First-principles data

| Compound | System | Functional | Remark | Result |
|---|---|---|---|---|
| hydroxylated α-cristobalite SiO2(101) with 4.9 single silanols per nm² | reaction O-H* + RuCp2 → O-Ru(C5H5)* + CpH (first ligand exchange), 1.63 nm² cell | r2SCAN+rVV10 | not checked against measurements | ΔE_ads before reaction (negative if bound) -0.83 eV; ΔE_rxn from the separated reactants to the separated products 2.24 eV; ΔE_rxn from the separated reactants to the separated products, at the most favourable site found 1.93 eV; reaction energy excluding product desorption (separated reactants to adsorbed products) 0.36 eV; desorption energy of the volatile product 1.89 eV |
| clean Si(100)-p(2×2) surface with buckled dimers | etch step SF4(g) → F (on 1 Si) + SF3 (on 1 Si) (SF4 breaking its S-F bond), 1.18 nm² cell | HSE06-D3(BJ)//r2SCAN+rVV10 | not checked against measurements | energy of adsorption before reaction (negative = favourable) -0.42 eV; E(product) − E(separated reactants) -3.94 eV |